Simulation summary

diamond cubic silicon, C interstitial adjacent to an O interstitial (Cᵢ–Oᵢ), charge +1, spin 1/2, about Cs symmetry, nucleus: Si with 4 Si at 2.33 to 2.36 Å, 3.16 Å from the atom with the most spin, mean of 2 alike / hybrid DFT (HSE06) (remark: sensitive to the k-mesh) / net spin on the atom (in its Voronoi cell) 0.038 electrons / net s spin on the atom (in its PAW sphere) 0.004 electrons / net p spin on the atom (in its PAW sphere) 0.015 electrons / net d spin on the atom (in its PAW sphere) 0.001 electrons